First-principles data

LDA run on ZrSi2GeO8 (P2/m) (remark: doubtful: it includes the strain energy of another functional's geometry) finished: energy of mixing ΔE_mix (reference states: ZrGe₃O₈ and ZrSi₃O₈, both in space group P2/m) = 8.558 meV/atom